* Mg8Hg4Te7SSe4 [P3m1, No. 156]: r2SCAN (remark: doubtful: it includes the strain energy of another functional's geometry) formation energy referenced to the P3m1 phases of HgMg2S2Se and HgMg2Te2Se 0.591 meV/atom
* Mg8Hg4TeS7Se4 [P3m1, No. 156]: r2SCAN (remark: doubtful: it includes the strain energy of another functional's geometry) formation energy referenced to the P3m1 phases of HgMg2S2Se and HgMg2Te2Se 1.997 meV/atom